Simulation summary

diamond cubic Si in No. 227
functional: r2SCAN
energy spacing of the two uppermost valence bands: 0.00 eV

monoclinic C11H18Cl3N3O3 in No. 7
functional: r²SCAN+rVV10
energy spacing of the two uppermost valence bands: 0.00 eV